Simulation summary

We ran PBE0-D3(BJ) on r²SCAN+rVV10 geometries on the reaction B-C + CH3OH → B-OCH3 + H-C of one molecule with one B-C bond in amorphous SiBCN with 8% H (modelled as Si28B24N54C8H10) (at one 1.53 Å bond picked for a low transition state, with the attacked B bonded to 2 N and 1 C, and the leaving C to 2 B and 2 Si at angles of 86°, 113° and 129° to the bond) (remark: not checked against measurements; the glass is a bond-switching model; this glass's gap and easiest reactions may be those of defects) and found that its insertion energy of the intact molecule from the gas phase to a site beside the bond in the empty glass is -0.44 eV.
When the reaction Se-Se + H2S → Se-SH + H-Se of one molecule with one Se-Se bond in amorphous GeSe2 (at one 2.36 Å bond picked as typical, with the attacked Se bonded to 1 Se and 1 Ge, and the leaving Se to 1 Ge and 1 Se at an angle of 98° to the bond) is calculated with rev-vdW-DF2 on r²SCAN+rVV10 geometries (remark: not checked against measurements; a learned potential made the glass), the insertion energy of the intact molecule from the gas phase to a site beside the bond in the empty glass is -0.27 eV.
We ran r²SCAN on r²SCAN+rVV10 geometries on the reaction Hf-O + NH3 → Hf-NH2 + H-O of one molecule with one Hf-O bond in HfAl₂O₅ glass (attack at the Hf of one HfO6 unit, 1.96 Å bond picked for low final-state energy, leaving O shared by 2 Hf with a bridging angle of 139°) (remark: not checked against measurements; a learned potential made the glass; other bonds change too; the search is unsure in glasses with a metal) and found that its insertion energy of the intact molecule from the gas phase to a site beside the bond in the empty glass is 1.18 eV.
When the reaction Si-O + NH3 → Si-NH2 + H-O of one molecule with one Si-O bond in a-SiOₓ (x = 1.5, Si₄₄O₆₆ model) (one representative site, d(Si–O) = 1.61 Å, ∠Si–O–Si = 165°, attacked Si bound to 4 O, leaving O to 2 Si) is calculated with r²SCAN on r²SCAN+rVV10 geometries (remark: not checked against measurements; the glass is a bond-switching model; other bonds change too), the insertion energy of the intact molecule from the gas phase to a site beside the bond in the empty glass is -0.36 eV.
When the reaction Si-N + CH3OH → Si-OCH3 + H-N of one molecule with one Si-N bond in Si₂N₂O glass (one site picked for a low product, d(Si–N) = 1.74 Å, CN(attacked Si) = 1 O + 3 N, CN(leaving N) = 3 Si, ∠Si–N–Si = 115° and 121° to this bond) is calculated with r²SCAN on r²SCAN+rVV10 geometries (remark: not checked against measurements; a learned potential made the glass; other bonds change too), the insertion energy of the intact molecule from the gas phase to a site beside the bond in the empty glass is 0.39 eV.
We ran rev-vdW-DF2 on r²SCAN+rVV10 geometries on the reaction Si-O + HBr → Si-Br + H-O of one molecule with one Si-O bond in amorphous SiO2 of ordinary density, built by bond switching (at one 1.63 Å bond picked for a low product, with the attacked Si bonded to 4 O, and the leaving O to 2 Si at an angle of 133° to the bond) (remark: not checked against measurements; the glass is a bond-switching model) and found that its insertion energy of the intact molecule from the gas phase to a site beside the bond in the empty glass is -0.45 eV.